r2SCAN+rVV10 run on perovskite-phase LaLuO3, biaxially strained (111) film, ε = -2%, space group P21/c, pseudo-cubic frame with a ≤ b ≤ c (remark: this method missed its lab check; r2SCAN+rVV10 missed a lab check of how strain shifts anatase's soft mode) finished: polar soft-mode frequency ω_SM along a = 94 1/cm, soft-mode frequency along the b axis = 137 1/cm, soft-mode frequency ω_s in the c direction = 137 1/cm, soft-mode dielectric strength normalised to the sum over all polar phonons (E ∥ a) = 0.25, ratio of the soft-mode dielectric strength to the ionic permittivity along b = 0.17, fraction of the c-axis ionic permittivity due to the soft mode = 0.17
LDA run on anatase TiO2 with 1 Y for Ti and 1 Sb for Ti in 16 formula units, lowest arrangement found, stress-free, space group C2, the ideal anatase cell's axes a ≤ b (remark: the same calculation in r2SCAN+rVV10 missed its lab check; the cell is polar, so this may be a frozen ferroelectric's response) finished: polar soft-mode frequency ω_SM along a = 247 1/cm, soft-mode frequency along the b axis = 247 1/cm, soft-mode frequency ω_s in the c direction = 304 1/cm, soft-mode dielectric strength normalised to the sum over all polar phonons (E ∥ a) = 0.14, ratio of the soft-mode dielectric strength to the ionic permittivity along b = 0.14, fraction of the c-axis ionic permittivity due to the soft mode = 0.16
r2SCAN+rVV10 run on Be-alloyed rock-salt MgO containing 4 Be in place of Mg per 16 formula units, one quasi-random cell, (001) film clamped to the lattice of NbN, space group P1, pseudocubic axes a ≤ b (remark: this method missed its lab check; the rock-salt cell is far from its ideal form; the film keeps a shear from its dopants' order; r2SCAN+rVV10 missed a lab check of how strain shifts anatase's soft mode) finished: polar soft-mode frequency ω_SM along a = 195 1/cm, soft-mode frequency along the b axis = 137 1/cm, soft-mode frequency ω_s in the c direction = 195 1/cm, soft-mode dielectric strength normalised to the sum over all polar phonons (E ∥ a) = 0.08, ratio of the soft-mode dielectric strength to the ionic permittivity along b = 0.39, fraction of the c-axis ionic permittivity due to the soft mode = 0.05
r2SCAN+rVV10 run on perovskite BaTiO3 with 1 Na for Ba and 1 F for O in 8 formula units, lowest arrangement found, stress-free, space group P1, pseudocubic axes a ≤ b ≤ c (remark: this method missed its lab check; functionals give different space groups; the cell is polar, so this may be a frozen ferroelectric's response; its force constants are noisier than usual) finished: polar soft-mode frequency ω_SM along a = 55 1/cm, soft-mode frequency along the b axis = 244 1/cm, soft-mode frequency ω_s in the c direction = 315 1/cm, soft-mode dielectric strength normalised to the sum over all polar phonons (E ∥ a) = 0.75, ratio of the soft-mode dielectric strength to the ionic permittivity along b = 0.34, fraction of the c-axis ionic permittivity due to the soft mode = 0.19
PBEsol run on (111)-stacked superlattice of perovskite-structured CaTiO3 and CaHfO3, period of 2 and 2 cation planes, no applied stress, Pc, pseudocubic lattice vectors with a ≤ b ≤ c (remark: the same calculation in r2SCAN+rVV10 missed its lab check) finished: polar soft-mode frequency ω_SM along a = 90 1/cm, soft-mode frequency along the b axis = 114 1/cm, soft-mode frequency ω_s in the c direction = 114 1/cm, soft-mode dielectric strength normalised to the sum over all polar phonons (E ∥ a) = 0.16, ratio of the soft-mode dielectric strength to the ionic permittivity along b = 0.23, fraction of the c-axis ionic permittivity due to the soft mode = 0.23
LDA run on Ruddlesden-Popper Sr5Ti4O13 with 4 Pb for Sr in 2 formula units, lowest arrangement found, stress-free, space group P-1, the ideal Ruddlesden-Popper cell's axes a ≤ b (remark: the same calculation in r2SCAN+rVV10 missed its lab check) finished: polar soft-mode frequency ω_SM along a = 93 1/cm, soft-mode frequency along the b axis = 59 1/cm, soft-mode frequency ω_s in the c direction = 49 1/cm, soft-mode dielectric strength normalised to the sum over all polar phonons (E ∥ a) = 0.26, ratio of the soft-mode dielectric strength to the ionic permittivity along b = 0.15, fraction of the c-axis ionic permittivity due to the soft mode = 0.46
LDA run on Sr4Ti3O10:Pb (Ruddlesden-Popper structure, 2 Pb in place of Sr per 2 f.u.), lowest-energy ordering found, stress-free, space group P-1, RP reference cell with a ≤ b (remark: the same calculation in r2SCAN+rVV10 missed its lab check; functionals disagree on whether it's polar) finished: polar soft-mode frequency ω_SM along a = 99 1/cm, soft-mode frequency along the b axis = 67 1/cm, soft-mode frequency ω_s in the c direction = 72 1/cm, soft-mode dielectric strength normalised to the sum over all polar phonons (E ∥ a) = 0.70, ratio of the soft-mode dielectric strength to the ionic permittivity along b = 0.12, fraction of the c-axis ionic permittivity due to the soft mode = 0.19
PBEsol run on Sr5Ti4O13:Ca (Ruddlesden-Popper structure, 4 Ca in place of Sr per 2 f.u.), lowest-energy ordering found, stress-free, space group C2221, RP reference cell with a ≤ b (remark: the same calculation in r2SCAN+rVV10 missed its lab check) finished: polar soft-mode frequency ω_SM along a = 37 1/cm, soft-mode frequency along the b axis = 37 1/cm, soft-mode frequency ω_s in the c direction = 171 1/cm, soft-mode dielectric strength normalised to the sum over all polar phonons (E ∥ a) = 0.37, ratio of the soft-mode dielectric strength to the ionic permittivity along b = 0.37, fraction of the c-axis ionic permittivity due to the soft mode = 0.18
PBEsol run on (001)-stacked superlattice of perovskite-structured BaTiO3 and BaSnO3, 3 and 1 cation planes in turn, stress-free, space group Amm2, pseudocubic axes a ≤ b (remark: the same calculation in r2SCAN+rVV10 missed its lab check; the cell is polar, so this may be a frozen ferroelectric's response) finished: polar soft-mode frequency ω_SM along a = 159 1/cm, soft-mode frequency along the b axis = 159 1/cm, soft-mode frequency ω_s in the c direction = 147 1/cm, soft-mode dielectric strength normalised to the sum over all polar phonons (E ∥ a) = 0.15, ratio of the soft-mode dielectric strength to the ionic permittivity along b = 0.15, fraction of the c-axis ionic permittivity due to the soft mode = 0.25
r2SCAN+rVV10 run on perovskite SrZrO3 with 1 Y and 1 Nb both substituting for Zr per 8 formula units, stress-free P-1 structure, most stable ordering found, pseudocubic frame with a ≤ b ≤ c (remark: this method missed its lab check) finished: polar soft-mode frequency ω_SM along a = 74 1/cm, soft-mode frequency along the b axis = 79 1/cm, soft-mode frequency ω_s in the c direction = 152 1/cm, soft-mode dielectric strength normalised to the sum over all polar phonons (E ∥ a) = 0.24, ratio of the soft-mode dielectric strength to the ionic permittivity along b = 0.12, fraction of the c-axis ionic permittivity due to the soft mode = 0.14
r2SCAN+rVV10 run on Ga/V co-substituted rutile TiO2 (1 Ga and 1 V per 16 f.u., each replacing one Ti), most stable configuration found, cell and ions fully relaxed, Cm symmetry, ideal rutile axes (a ≤ b) (remark: this method missed its lab check; the cell is polar, so this may be a frozen ferroelectric's response; undoped rutile TiO2 comes out much too soft) finished: polar soft-mode frequency ω_SM along a = 79 1/cm, soft-mode frequency along the b axis = 79 1/cm, soft-mode frequency ω_s in the c direction = 77 1/cm, soft-mode dielectric strength normalised to the sum over all polar phonons (E ∥ a) = 0.45, ratio of the soft-mode dielectric strength to the ionic permittivity along b = 0.45, fraction of the c-axis ionic permittivity due to the soft mode = 0.31
LDA run on perovskite-phase BaTiO3 with 1 scandium substituted for titanium and 1 hydrogen interstitial for every 8 formula units, most stable configuration found, fully relaxed, P1 symmetry, pseudocubic a ≤ b ≤ c (remark: the same calculation in r2SCAN+rVV10 missed its lab check; the cell is polar, so this may be a frozen ferroelectric's response) finished: polar soft-mode frequency ω_SM along a = 82 1/cm, soft-mode frequency along the b axis = 146 1/cm, soft-mode frequency ω_s in the c direction = 169 1/cm, soft-mode dielectric strength normalised to the sum over all polar phonons (E ∥ a) = 0.61, ratio of the soft-mode dielectric strength to the ionic permittivity along b = 0.22, fraction of the c-axis ionic permittivity due to the soft mode = 0.15